{"compound": "Y4CS3", "space_group": "I4/mmm", "method": "r2SCAN+SOC", "formation energy from the elements [eV/atom]": -1.9}
{"compound": "NbSi2", "space_group": "Cmcm", "method": "r2SCAN meta-GGA", "formation energy from the elements [eV/atom]": -0.4, "experiment": "NbSi2 (P6222): formation enthalpy = -138 kJ/mol (298 K)"}
{"compound": "In5N2P2As", "space_group": "R3m", "method": "r2SCAN+SOC", "formation energy from the elements [eV/atom]": -0.1}
{"compound": "Cd3SbBr2Cl", "space_group": "Pm", "method": "PET-OMAD-S (machine-learned potential)", "formation energy from the elements [eV/atom]": -0.6}
{"compound": "Co2WSi6", "space_group": "C222", "method": "SevenNet-0 (machine-learned potential)", "formation energy from the elements [eV/atom]": -0.2}
{"compound": "MgInNO", "space_group": "Pmc21", "method": "DFT (PBEsol)", "formation energy from the elements [eV/atom]": -1.2}
{"compound": "SeO2", "space_group": "Aea2", "method": "rVV10", "formation energy from the elements [eV/atom]": -0.7, "experiment": "SeO2 (P42/mbc): formation enthalpy = -230.1 kJ/mol (298 K)"}
{"compound": "Pd3TeS2Se3", "space_group": "P3m1", "method": "rVV10", "formation energy from the elements [eV/atom]": -0.3}
{"compound": "K3NaN4F2", "space_group": "Cm", "method": "BEEF-vdW", "remark": "doubtful: it includes the strain energy of another functional's geometry", "formation energy from the elements [eV/atom]": -1.2}
{"compound": "KScMnCl6", "space_group": "P312", "method": "MACE-MPA-0 (machine-learned potential)", "remark": "doubtful: it relaxed to a cell whose proportions differ from the given one's by over 8%", "formation energy from the elements [eV/atom]": -1.9}
{"compound": "BiSeCl", "space_group": "P21/m", "method": "rVV10", "formation energy from the elements [eV/atom]": -0.7}
{"compound": "Sc3RhNi2", "space_group": "P4/mmm", "method": "HSE06 hybrid DFT", "formation energy from the elements [eV/atom]": -0.8}